DFT results

Y₃CoAl₃Sn₂ (P31m), neutral Al vacancy (VAl), supercell of 27 atoms
functional: DFT-PBEsol
mean radial displacement of the defect's first coordination shell (positive outward): -0.007 Å
maximum host-atom displacement: 0.196 Å

ordered Sn₀.₅Ge₀.₅Se₂ (P-42c), neutral Sn on the Ge site (SnGe), supercell of 24 atoms
functional: DFT-HSE06
mean radial displacement of the defect's first coordination shell (positive outward): 0.164 Å
maximum host-atom displacement: 0.169 Å

ordered Ta₀.₅Nb₀.₅As₁.₂₅P₀.₇₅ (Cm), neutral As on the P site (AsP) (next to 3 As, 2 Nb and 1 Ta), supercell of 36 atoms
functional: DFT-r2SCAN
mean radial displacement of the defect's first coordination shell (positive outward): 0.035 Å
maximum host-atom displacement: 0.101 Å

Mg₂SnZnO₄ (Pm), neutral Zn on the Mg site (ZnMg) (site 1 of 2), supercell of 32 atoms
functional: DFT-HSE06
mean radial displacement of the defect's first coordination shell (positive outward): 0.008 Å
maximum host-atom displacement: 0.024 Å